First-principles data

compound, symmetry, functional, remark, result
ZrTa5C6, #12, r2SCAN, -, elongation of the Wulff polyhedron 1; Wulff shape flatness 1; weighted surface energy γ̄ (Wulff shape) 1.73 J m⁻²; nanoparticle formation energy (size 5 nm) -0.573 eV atom⁻¹; sphericity of the Wulff shape 0.81
Cs4RbBiNbO3, #58, r2SCAN+rVV10, with most of the surface rearranged, elongation of the Wulff polyhedron 1.31; Wulff shape flatness 1.02; area fraction of the dominant facet family in the Wulff shape 36 %; weighted surface energy γ̄ (Wulff shape) 0.21 J m⁻²; nanoparticle formation energy (size 5 nm) -1.502 eV atom⁻¹; sphericity of the Wulff shape 0.92